Within TM, tetragonal Cu2LuLaO2Se2 (space group P4mm) is found to have a calculated widest gap near the Fermi level of 1.101 eV and a calculated gap between filled and empty levels of 1.101 eV. A Cd(Sn) center (10-fold site) in hexagonal Sn3Pt2 (space group P6_3/mmc) (dopant: Cd, 16.7%) was studied in optB88-vdW, where its density of states within about 0.4 eV of the Fermi level equals 0.328 states/eV per atom. cubic InAgZr6 (space group Pm-3) was studied in HISS, where its density of states within about 0.4 eV of the Fermi level equals 0.630 states/eV per atom. Within SevenNet-0 (machine-learned potential), a neutral S(Te) center (site 1 of 2) in trigonal Zn8S5SeTe2 (space group P3m1) (64-atom supercell, elemental reference states) is found to have a formation energy of -0.88 eV. Within HSE06, the (11-20) surface of CoCuAl3 (space group R3m) (6.8 Å film) is found to have a magnetic moment of 0.36 μB per atom. Within PBEsol+D3(BJ), a neutral C vacancy (site 3 of 6) in PbSi2C3 (space group P3m1) (36-atom cell) (remark: doubtful: the moment doesn't fit the electron count, so bands are partly filled on this k-mesh) is found to have a net spin moment of the cell of 1.129 μB and a largest spin moment on one atom of 0.132 μB. A Sc(Ba) center in monoclinic TiBaO3 (space group P2_1/m) (1 out of 6) was studied in GGA-PBEsol, where its net spin moment of the cell equals 1 μB and its largest spin moment on one atom equals 0.277 μB. A Pb(In) center (site 1 of 2) in trigonal In3Sr9O2 (space group P-3) (1 out of 9) was studied in HSEsol, where its density of states within about 0.4 eV of the Fermi level equals 0.654 states/eV per atom. a tetragonal GaNiPdMn(100) slab (space group I-4m2) (9.5-Å-thick slab) was studied in r2SCAN+rVV10, where its density of states within about 0.2 eV of the Fermi level equals 0.534 states/eV per atom, its spin polarisation near the Fermi level equals -15.89 % and its largest spin moment on one atom equals 4.358 μB. Mg2TeSe (space group P4/mmm) was studied in M06-SX, where its calculated band gap equals 1.70 eV. a monoclinic Ca2O2Cl3(010) slab (space group C2/m) (4.0-Å-thick slab) was studied in r²SCAN, where its surface energy equals 0.29 J/m². Within r²SCAN, a neutral C(i) center in trigonal Sc2LaNO2 (space group P-3m1) (simulation box of 54 atoms) is found to have a largest shift of a host atom of 0.670 Å. orthorhombic BiCaO2I (space group Cmcm) was studied in GGA-PBEsol (remark: doubtful), where its hole mass (harmonic mean over directions) equals 0.834 m_e. Within PET-MAD-S 1.6 (machine-learned potential), a tetragonal SnIn2ZnSb4(100) slab (space group I-42m) (6.4-Å-thick slab) is found to have a surface energy of 0.68 J/m². A neutral v(Se) center in hexagonal Bi3Se3O (space group P6_3/m) (simulation box of 28 atoms) was studied in r²SCAN, where its density of states within about 0.4 eV of the Fermi level equals 0.264 states/eV per atom. monoclinic TaHf3Se4Te4 (space group Cm) was studied in rev-vdW-DF2, where its formation energy equals -0.93 eV per atom. Within PBEsol+DMFT, hexagonal CoLa (space group P6_3/mmc) is found to have a largest lasting moment of a d shell in the paramagnet of 0.439 μB and a largest instantaneous moment of a d shell of 1.472 μB. Within r²SCAN, a Bi(V) center in palmierite-type V2Sr3O8 (1 out of 4) is found to have a substitution energy of 8.58 eV. hexagonal Zn6AgZr2 (space group P6/mmm) was studied in r²SCAN, where its formation energy equals -0.21 eV per atom. a tetragonal AlRu3Ta4(110) slab (space group P4/mmm) (4.2-Å-thick slab) was studied in HSEsol, where its density of states within about 0.2 eV of the Fermi level equals 0.742 states/eV per atom. Within HSE06, a (010) film of Pd6Cu5Ge (about 13 Å thick (on the ordered crystal's own axes), with Pt for the outermost Cu) is found to have a work function of 5.56 eV. Within LDA, a tetragonal Pd5Sc4Ca(110) slab (space group P4/mmm) (7.0-Å-thick slab) is found to have a work function of 3.24 eV. Within GGA-PBEsol, monoclinic Si2GeC2 (space group Cm) is found to have a volume of 12.2 Å³ per atom. A Cu(Fe) center in orthorhombic SnNiFeO4 (space group Imma) (1 out of 4) was studied in optPBE-vdW, where its spin polarisation near the Fermi level equals -60.91 %, its net spin moment of the cell equals 5.021 μB and its largest spin moment on one atom equals 3.521 μB.